- β-Si3N4(0001) with 6.0 NH2 and 6.0 NH per nm², etch step (*N)2(*NH)Si(CH3) + HCl(g) → (*N)2(*NH)SiCl + CH4(g) (HCl replacing CH3), 1.50 nm² cell: HSE06-D3(BJ)//r2SCAN+rVV10 calculated thin-slab bandgap (before the etch step, surface states included) 4.18 eV, highest occupied orbital energy of the initial slab on the absolute vacuum scale -4.92 eV, energy of the lowest unoccupied state of the initial slab, referenced to vacuum -0.74 eV, calculated electronic band gap of the thin slab model at the end of the step, including surface states, with any evolved gas removed 4.36 eV, top of the slab's occupied states relative to vacuum at the end of the step, with any evolved gas removed -5.13 eV, bottom of the slab's unoccupied states relative to vacuum at the end of the step, with any evolved gas removed -0.77 eV
- H-terminated Si0.5Ge0.5(100)-(2×1) with one H per dimer atom, etch step (*Ge)(*Si)GeF2 + HF(g) + H2O(g) → (*Ge)GeF3 + *SiH + H2O(g) (HF breaking the Ge-Si back bond, with H2O as the proton's relay; once the site has reacted with 1 HF), Ge site (starting bonds F 1.75, F 1.77, Si 2.39, Ge 2.43 Å) whose 2.39 Å bond is broken, cell area 1.22 nm²: HSE06-D3(BJ)//r2SCAN+rVV10 (remark: its k-points omit Γ, so the gap may be too wide; one random arrangement of the alloy) calculated thin-slab bandgap (before the etch step, surface states included) 2.13 eV, highest occupied orbital energy of the initial slab on the absolute vacuum scale -5.65 eV, energy of the lowest unoccupied state of the initial slab, referenced to vacuum -3.52 eV, calculated E_g of the thin slab at the TS, surface states included 1.86 eV, calculated electronic band gap of the thin slab model at the end of the step, including surface states, with any evolved gas removed 2.24 eV, top of the slab's occupied states relative to vacuum at the end of the step, with any evolved gas removed -5.91 eV
- hydroxylated monoclinic-phase HfO2(001) at 7.6 bridging OH per nm², reaction O-H* + SiH2(NEt2)2 → O-SiH2(NEt2)* + HNEt2 (first ligand exchange), in-plane supercell area of 1.06 nm²: HSE06-D3(BJ)//r2SCAN+rVV10 calculated electronic gap of the thin slab model with its surface states prior to the reaction step 5.94 eV, top of the slab's occupied states referenced to vacuum before the step -7.85 eV, E_LUMO of the slab vs. vacuum (before the step) -1.92 eV, calculated thin-slab band gap with surface states for the product surface after any gaseous product has desorbed 4.99 eV, highest occupied orbital energy E_HOMO of the reacted slab (vacuum level at zero, any gaseous product desorbed) -6.84 eV, position of the reacted slab's lowest empty electronic state relative to E_vac after release of any product gas -1.85 eV